AlSb | HSE06, on the structure from r2SCAN | ε_∞ (HSE06) 10.01 [observed: electronic permittivity = 10.24 (cubic)]
MgF2 (Pa-3) | an optimally tuned hybrid | calculated energy band gap 12.99 eV [observed: MgF2 (P42/mnm): band gap = 12.2 eV]
HfTe2 (P-3m1) | optB86b-vdW | net magnetization 0.00 Bohr magnetons per atom
β-CrPO4 | LDA+U, by the generalised Bloch theorem | spin-spiral energy gain over the lowest collinear state from the generalized Bloch theorem 0.3 meV per magnetic atom